Pca2_1 ZrO₂ (011) slab in vacuum (8 cation layers), polar axis: c, biaxial strain: -3%, adsorbates: none by HSE06 on r²SCAN+rVV10 geometries (remark: not checked against measurements) -> E_bulk(parent crystal, same strain) − E_bulk(monoclinic P21/c, unstrained) 129.7 meV per cation